DFT results

Ga2AlCrO6 (R3) / HSE / optical permittivity ε_opt: 3.94 / optical index n: 1.99 / refractive index anisotropy (Δn): 0.025 / normal-incidence reflectivity from ε∞: 0.109 / αel: 11.1 Å³ per formula unit
In(TeO3)Cl (P2_1/c) / HSE / optical permittivity ε_opt: 3.94 / optical index n: 1.99 / refractive index anisotropy (Δn): 0.207 / normal-incidence reflectivity from ε∞: 0.109 / αel: 11.6 Å³ per formula unit
Pb(AsF6)F (P-1) / HSE / optical permittivity ε_opt: 2.53 / optical index n: 1.59 / refractive index anisotropy (Δn): 0.034 / normal-incidence reflectivity from ε∞: 0.052 / αel: 9.20 Å³ per formula unit
TlFeS2 (C2/m) / r²SCAN and HSE06 / optical permittivity ε_opt: 6.74 / lattice contribution to the permittivity ε_latt: 16.4 / optical index n: 2.60 / refractive index anisotropy (Δn): 0.376 / normal-incidence reflectivity from ε∞: 0.197 / αel: 15.4 Å³ per formula unit
La3TiO6 (Cmc21) / HSE / optical permittivity ε_opt: 4.21 / optical index n: 2.05 / refractive index anisotropy (Δn): 0.075 / normal-incidence reflectivity from ε∞: 0.119 / αel: 19.9 Å³ per formula unit
Zn3MoN4 (Pmn2_1) / r²SCAN / optical permittivity ε_opt: 7.05 / lattice contribution to the permittivity ε_latt: 6.95 / optical index n: 2.66 / refractive index anisotropy (Δn): 0.111 / normal-incidence reflectivity from ε∞: 0.205 / αel: 15.4 Å³ per formula unit
K2SmP2S7 (C2) / r²SCAN and r²SCAN+rVV10 / optical permittivity ε_opt: 4.11 / lattice contribution to the permittivity ε_latt: 3.90 / optical index n: 2.03 / refractive index anisotropy (Δn): 0.292 / normal-incidence reflectivity from ε∞: 0.115 / αel: 38.0 Å³ per formula unit
Zr2TiO6 (P42/mnm) / HSE / optical permittivity ε_opt: 4.84 / optical index n: 2.20 / refractive index anisotropy (Δn): 0.129 / normal-incidence reflectivity from ε∞: 0.141 / αel: 14.5 Å³ per formula unit
GaSnO(BO3) (Pnma) / r²SCAN / optical permittivity ε_opt: 4.12 / lattice contribution to the permittivity ε_latt: 8.23 / optical index n: 2.03 / refractive index anisotropy (Δn): 0.144 / normal-incidence reflectivity from ε∞: 0.115 / αel: 10.3 Å³ per formula unit
Sr2CaF6 (Immm) / HSE / optical permittivity ε_opt: 2.11 / optical index n: 1.45 / refractive index anisotropy (Δn): 0.001 / normal-incidence reflectivity from ε∞: 0.034 / αel: 8.84 Å³ per formula unit
LaMg2ZnP3 (P63/mmc) / HSE / optical permittivity ε_opt: 8.60 / optical index n: 2.93 / refractive index anisotropy (Δn): 0.223 / normal-incidence reflectivity from ε∞: 0.241 / αel: 27.2 Å³ per formula unit
CuRuTeO6 (C2/c) / PBEsol+U / optical permittivity ε_opt: 7.61 / lattice contribution to the permittivity ε_latt: 7.49 / optical index n: 2.76 / refractive index anisotropy (Δn): 0.459 / normal-incidence reflectivity from ε∞: 0.219 / αel: 16.6 Å³ per formula unit
AuScO2 (R-3m) / HSE / optical permittivity ε_opt: 5.91 / optical index n: 2.43 / refractive index anisotropy (Δn): 0.260 / normal-incidence reflectivity from ε∞: 0.174 / αel: 8.18 Å³ per formula unit
Na5V3F14 (Cccm) / r²SCAN+U and HSE06 (remark: has imaginary modes) / optical permittivity ε_opt: 2.09 / optical index n: 1.44 / refractive index anisotropy (Δn): 0.004 / normal-incidence reflectivity from ε∞: 0.033 / αel: 17.4 Å³ per formula unit / max. polar LO freq.: 650 1/cm
Mg(ClO4)2·2H2O (C2/m) / HSE / optical permittivity ε_opt: 2.21 / optical index n: 1.49 / refractive index anisotropy (Δn): 0.018 / normal-incidence reflectivity from ε∞: 0.038 / αel: 12.5 Å³ per formula unit
SrZrO3 (R-3c) / HSE / optical permittivity ε_opt: 4.01 / optical index n: 2.00 / refractive index anisotropy (Δn): 0.026 / normal-incidence reflectivity from ε∞: 0.111 / αel: 8.34 Å³ per formula unit
Rb3Er(PO4)2 (P-3m1) / r²SCAN (remark: has imaginary modes) / optical permittivity ε_opt: 2.65 / lattice contribution to the permittivity ε_latt: 8.20 / optical index n: 1.63 / refractive index anisotropy (Δn): 0.033 / normal-incidence reflectivity from ε∞: 0.057 / αel: 19.0 Å³ per formula unit
Y2O2(SeO4) (I4_1/acd) / r²SCAN / optical permittivity ε_opt: 3.74 / lattice contribution to the permittivity ε_latt: 8.67 / optical index n: 1.93 / refractive index anisotropy (Δn): 0.008 / normal-incidence reflectivity from ε∞: 0.101 / αel: 12.9 Å³ per formula unit
La2MgSnO6 (P2_1/c) / HSE / optical permittivity ε_opt: 4.02 / optical index n: 2.00 / refractive index anisotropy (Δn): 0.034 / normal-incidence reflectivity from ε∞: 0.112 / αel: 15.5 Å³ per formula unit
K2MgH4 (I4/mmm) / HSE / optical permittivity ε_opt: 2.97 / optical index n: 1.72 / refractive index anisotropy (Δn): 0.027 / normal-incidence reflectivity from ε∞: 0.070 / αel: 10.3 Å³ per formula unit
barium hydroxybromide (Ba(OH)Br) (Pnma) / HSE / optical permittivity ε_opt: 2.99 / optical index n: 1.73 / refractive index anisotropy (Δn): 0.052 / normal-incidence reflectivity from ε∞: 0.072 / αel: 8.37 Å³ per formula unit
Rb4K2Fe2O5 (C2/m) / HSE / optical permittivity ε_opt: 3.05 / optical index n: 1.75 / refractive index anisotropy (Δn): 0.064 / normal-incidence reflectivity from ε∞: 0.074 / αel: 27.0 Å³ per formula unit
Zn2CrV3O8 (R-3) / HSE / optical permittivity ε_opt: 4.50 / optical index n: 2.12 / refractive index anisotropy (Δn): 0.040 / normal-incidence reflectivity from ε∞: 0.129 / αel: 19.0 Å³ per formula unit
LiMo2O5(AsO4) (Pmmn) / r²SCAN / optical permittivity ε_opt: 3.33 / lattice contribution to the permittivity ε_latt: 4.95 / optical index n: 1.82 / refractive index anisotropy (Δn): 0.190 / normal-incidence reflectivity from ε∞: 0.085 / αel: 19.2 Å³ per formula unit
BaCu2O2 (I4_1/amd) / HSE / optical permittivity ε_opt: 4.73 / optical index n: 2.18 / refractive index anisotropy (Δn): 0.019 / normal-incidence reflectivity from ε∞: 0.137 / αel: 10.9 Å³ per formula unit
KPr(SO4)2 (P-1) / HSE / optical permittivity ε_opt: 2.66 / optical index n: 1.63 / refractive index anisotropy (Δn): 0.073 / normal-incidence reflectivity from ε∞: 0.058 / αel: 13.6 Å³ per formula unit
LiPF6 (R-3) / HSE / optical permittivity ε_opt: 1.86 / optical index n: 1.36 / refractive index anisotropy (Δn): 0.000 / normal-incidence reflectivity from ε∞: 0.024 / αel: 4.55 Å³ per formula unit
silver ditungstate (Ag2W2O7) (P-1) / HSE / optical permittivity ε_opt: 4.44 / optical index n: 2.11 / refractive index anisotropy (Δn): 0.120 / normal-incidence reflectivity from ε∞: 0.127 / αel: 19.2 Å³ per formula unit
Ag2Cu2TeO6 (C2/m) / HSE / optical permittivity ε_opt: 4.05 / optical index n: 2.01 / refractive index anisotropy (Δn): 0.156 / normal-incidence reflectivity from ε∞: 0.113 / αel: 18.2 Å³ per formula unit
calcium stannate (CaSnO3) (Pnma) / HSE / optical permittivity ε_opt: 3.75 / optical index n: 1.94 / refractive index anisotropy (Δn): 0.009 / normal-incidence reflectivity from ε∞: 0.102 / αel: 7.07 Å³ per formula unit
CuInAl4S8 (R3m) / HSE / optical permittivity ε_opt: 6.04 / optical index n: 2.46 / refractive index anisotropy (Δn): 0.021 / normal-incidence reflectivity from ε∞: 0.178 / αel: 38.8 Å³ per formula unit
Rb2KInF6 (I4/m) / r²SCAN (remark: has imaginary modes) / optical permittivity ε_opt: 2.03 / lattice contribution to the permittivity ε_latt: 5.66 / optical index n: 1.43 / refractive index anisotropy (Δn): 0.008 / normal-incidence reflectivity from ε∞: 0.031 / αel: 11.4 Å³ per formula unit